Calculated properties

compound & symmetry & case & functional & result & lab value \\
\hline
K3BiO4 & I-42m & - & PBE & magnetic moment per atom 0.00 Bohr magnetons per atom & - \\
ZnCl$_2$ (zinc(II) chloride) & No. 162 & - & r2SCAN & calculated electronic band gap 2.97 eV & - \\
Mo3 Nb3 Rh2 & No. 155 & - & PBE & magnetic moment per atom 0.00 Bohr magnetons per atom & - \\
Br3 H2 & No. 2 & - & HSE06 & calculated smallest valence-to-conduction band separation at the same k-point 3.50 eV & - \\
Li1 Si1 Th1 & No. 139 & nonmagnetic calculation & r2SCAN & cell volume per atom 22.8 Å^3/atom & - \\
C15 YIr$_2$ & - & - & r2SCAN & shear elastic modulus 91.7 GPa; Young's modulus E 241 GPa & - \\
tetragonal lead(II) titanate & No. 99 & - & r2SCAN+rVV10 & magnetic moment per atom 0.00 Bohr magnetons per atom & - \\
alpha-ThSi2-type lanthanum digermanide & - & - & r2SCAN & cell volume per atom 24.1 Å^3/atom & - \\
B1 Ga3 Zr5 & No. 193 & - & r2SCAN & cell volume per atom 18.4 Å^3/atom & - \\
Bi1 Cu1 Se2 & No. 166 & - & HSE06 & calculated smallest valence-to-conduction band separation at the same k-point 1.01 eV & - \\
Rb2AuICl3 & Cmmm & - & r2SCAN+rVV10 & magnetic moment per atom 0.00 Bohr magnetons per atom & - \\
Cr2 Gd1 & No. 5 & - & r2SCAN+rVV10 & cell volume per atom 20.7 Å^3/atom & - \\
Mg1 Ni2 Sb2 Zr1 & No. 122 & - & r2SCAN & heat of formation -0.69 eV/atom & - \\
Na6MgSi8 & Pa-3 & - & HSE06 & calculated smallest valence-to-conduction band separation at the same k-point 2.33 eV & - \\
Cl7 Fe2 Mn1 & No. 2 & transition: Curie & PBE force theorem & force-theorem Weiss temperature -629 K & - \\
Cs1 F5 Ti1 & No. 42 & - & PBE & magnetic moment per atom 0.00 Bohr magnetons per atom & - \\
PrVO4 & I41/amd & - & r2SCAN & mass density 4.77 g/cc; decomposition energy (negative if stable) -257 meV atom⁻¹ & density = 4820 kg/m³ \\
CaCoC & P42/mmc & - & r2SCAN & cell volume per atom 16.3 Å^3/atom & - \\
Be3 H7 Li1 & No. 5 & - & r2SCAN & cell volume per atom 8.3 Å^3/atom & - \\
Cu1 F6 Fe1 K2 & No. 225 & - & r2SCAN & mass density 3.77 g/cc; decomposition energy (negative if stable) 53 meV atom⁻¹ & - \\
Fe3 Ga2 Ir3 & No. 115 & - & r2SCAN & mass density 13.83 g/cc; decomposition energy (negative if stable) -10 meV atom⁻¹; energy of cohesion 5.46 eV/atom; total DOS at the Fermi energy 0.41 per eV per atom & - \\
Co1 Ge2 O6 Sr1 & No. 162 & double counting: following, kelvin: 600 & PBEsol+DMFT at 600 K, paramagnetic & paramagnetic DFT+DMFT gap 3.8 eV; max. long-lived local moment m$_z$ (DMFT, PM phase) 2.9 μ_B; largest instantaneous local magnetic moment along one axis from DMFT 2.88 μ_B & - \\
Bi1 Na1 Sn1 & No. 186 & nonmagnetic calculation & r2SCAN & mass density 5.81 g/cc; energy of cohesion 2.44 eV/atom; total DOS at the Fermi energy 0.09 per eV per atom & - \\
Cu1 K1 S4 Y2 & No. 63 & - & PBE & magnetic moment per atom 0.00 Bohr magnetons per atom & - \\